With r2SCAN+rVV10 shifted to the HSE06 gap, we obtain for Rb5GeP3 [Pnma] a refractive index at long wavelengths of 2.39, an electronic permittivity of 5.72, a refractive index at 589 nm of 2.87, a birefringence at long wavelengths of 0.464, a birefringence at 589 nm of 0.917 and an onset of direct absorption at 1 per μm of 1.72 eV.